Simulation summary

YIr2Si2 (space group P4/nmm) (r2SCAN structure) was studied in LAK, where its Sharvin conductance per unit area through the (001) plane equals 0.230 ×10¹⁵ S/m², its Sharvin conductance per unit area through the (100) plane equals 0.563 ×10¹⁵ S/m², its Sharvin conductance per unit area through the (110) plane equals 0.559 ×10¹⁵ S/m², its Sharvin conductance per unit area through the (101) plane equals 0.535 ×10¹⁵ S/m² and its Sharvin conductance per unit area through the (111) plane equals 0.541 ×10¹⁵ S/m².
The initial uptake of WCl5 with no inhibitor on clean TiN(100) versus amorphous Al2O3 with a surface OH density of 7.2 per nm² (precursor pressure of 10 Pa) was studied in transition-state theory on r2SCAN+rVV10 (no better than guessing on published processes) (remark: this method missed its lab check on sticking probabilities; first steps on ideal surfaces, not a film's selectivity; one patch of a glass that a learned potential made; the slab has a lower form; this approach missed its lab check on selectivity; uptake on TiN(100) may be too high), where its log₁₀(r(TiN(100))/r(Al2O3)), T = 250 °C equals 0.0, its log₁₀(r(TiN(100))/r(Al2O3)), T = 400 °C equals 0.0 and its log₁₀(r(TiN(100))/r(Al2O3)), T = 550 °C equals 0.0.